Computed values

ScTaN2 (space group No. 194) | r²SCAN | crystallographic density Dx 9.83 g/cm³ | E_coh per atom 7.26 eV atom⁻¹ | DOS at EF 0.01 per eV per atom
Li5ON (space group No. 166) | r²SCAN | crystallographic density Dx 1.85 g/cm³ | energy relative to competing phases 28 meV/atom | E_coh per atom 3.29 eV atom⁻¹